Computed values

Q: What does r²SCAN give for BNi2 (101) [I4/mcm] (8.0 Å thick layer)?
A: The electronic DOS in a window of about ±0.2 eV centered on the Fermi energy is 0.585 states/eV per atom.

Q: What does GGA-PBEsol give for the (100) surface of NbMo2 [Fmmm] (6.4 Å film) (remark: doubtful: the cells may differ in a second way, such as a distortion that only some of them made, so their differences needn't come from the stated change)?
A: The electronic DOS in a window of about ±0.2 eV centered on the Fermi energy is 1.425 states/eV per atom.